PET-OMAD, anharmonic (SCPH), static frequency at 300 K, on a structure that the potential relaxed and DFT didn't run on CaIn5O8 [F-43m], temperature: 300 finished: static frequency of the lowest optical mode at Γ at 300 K by SCPH in a learned potential = 81 cm⁻¹
PET-OMAD, anharmonic (SCPH), static frequency at 300 K, on a structure that the potential relaxed and DFT didn't run on tetragonal Cu₄HfTe₄ [I4̄2m], temperature: 300 finished: static frequency of the lowest optical mode at Γ at 300 K by SCPH in a learned potential = 54 cm⁻¹
PET-MAD, anharmonic (SCPH), static frequency at 300 K, on a structure that the potential relaxed and DFT didn't run on orthorhombic AgInSeS [I2₁2₁2₁], temperature: 300 finished: static frequency of the lowest optical mode at Γ at 300 K by SCPH in a learned potential = 12 cm⁻¹
PET-MAD, anharmonic (SCPH), static frequency at 300 K, on a structure that the potential relaxed and DFT didn't run on monoclinic Sc₃NiSi₃ [C2/m], temperature: 300 finished: static frequency of the lowest optical mode at Γ at 300 K by SCPH in a learned potential = 100 cm⁻¹